DFT results

Q: What does r2SCAN meta-GGA give for an O atom (bonded to 3 In and 1 Ga at 1.89 to 2.36 Å) in melt-quenched amorphous InGaZnO4 (quench rate 3 K/ps) (defect-free, quenched sample 4) (remark: such values missed their lab check; a learned potential made the glass)?
A: The quadrupole coupling C_Q of ¹⁷O is 1.86 MHz and the field-gradient asymmetry η is 0.81.